Calculated properties

compound, system, functional, remark, result
amorphous gallium zinc oxide with an atomic Ga:Zn ratio of 1:5, "O atom (bonded to 4 Zn; 3.04 Å from the defect) at interstitial H (charge -1; as H on metal; nearest metals Zn at 1.7 Å, Zn at 1.7 Å, Zn at 2.2 Å, Zn at 2.8 Å and Zn at 3.4 Å)", HSE06 on r²SCAN geometries, such values missed their lab check; a learned potential made the glass; usually not the lowest form at this charge, NQCC C_Q for ¹⁷O 2.19 MHz
amorphous indium gallium oxide with an atomic In:Ga ratio of 2:1, "O atom (bonded to 3 In and 1 Ga at 1.99 to 2.21 Å), defect-free, quenched sample 4", r2SCAN, such values missed their lab check; a learned potential made the glass, NQCC C_Q for ¹⁷O 1.61 MHz; quadrupolar asymmetry parameter ηQ 0.49